compound; case; functional; remark; ³¹P principal hyperfine coupling constant (smallest in magnitude) [MHz]; ³¹P hyperfine parameter A_yy (principal value of intermediate magnitude) [MHz]; strongest principal phosphorus-31 hyperfine coupling [MHz]
gallium monophosphide (GaP); point defect Hg_Ga, charge 0, spin 1/2, about Cs symmetry, nucleus: P with 4 Ga at 2.36 to 2.37 Å, 3.76 Å from the atom with the most spin, mean of 2 alike; hybrid DFT (HSE06); "probably depends on the cell's size; sensitive to the k-mesh; the isotropic part lacks core polarization"; -1.55; -2.04; 54.3